Simulation summary

Crystal  Space group  Theory  Calculated band gap E<sub>g</sub> [eV]
Cd<sub>2</sub>PbTh  P4/mmm  r²SCAN  0.00
O<sub>8</sub>V<sub>2</sub>YYb  I-4m2  r²SCAN  1.00
Ce<sub>2</sub>InNa<sub>3</sub>S<sub>6</sub>  C2/m  r²SCAN  0.38
HgKS<sub>3</sub>Sb  C2/c  HSE  2.56